Simulation summary

hexagonal Zr2Co3Ga in P63/mmc, (10-12) slab by r2SCAN => surface energy 1.99 J/m2
tetragonal CsTlMnCl4 in P4/nmm, (1 1 2) slab by r²SCAN+U => surface energy 0.19 J/m2